Simulation summary

r2SCAN gives NaSbS (P21/m) a ⟨d⟩ from the Na site to its 4 NNs of 2.755 Å.